Simulation summary

| Formula | Space group | Theory | Remark | Formation energy [eV atom⁻¹] |
|---|---|---|---|---|
| TiNi2Sb | P63/mmc | DFT (LDA) | doubtful: it includes the strain energy of another functional's geometry | -0.49 |